First-principles data

MgIrO₄ in No. 13, double counting: following, bands: r2scan, kelvin: 600
functional: r²SCAN+DMFT at 600 K
remark: with mostly assumed scattering
paramagnetic DMFT electronic thermal conductivity at 600 K: 7.2 W/(m K)

VFe₃Al₂ in No. 164, double counting: fixed, bands: r2scan, kelvin: 600
functional: r²SCAN+DMFT at 600 K with a fixed double counting
remark: with mostly assumed scattering
paramagnetic DMFT electronic thermal conductivity at 600 K: 9.2 W/(m K)

CuRuO₄ in No. 30
functional: r²SCAN+DMFT at 600 K
remark: with mostly assumed scattering
paramagnetic DMFT electronic thermal conductivity at 600 K: 8.6 W/(m K)

HfCoGa in No. 189
functional: r²SCAN+DMFT at 600 K with a fixed double counting
remark: with mostly assumed scattering
paramagnetic DMFT electronic thermal conductivity at 600 K: 18.2 W/(m K)